DFT results

compound	symmetry	method	bulk elastic modulus [GPa]
orthorhombic SrCaPt2Zn	Imm2	PET-OMat-S (machine-learned potential)	71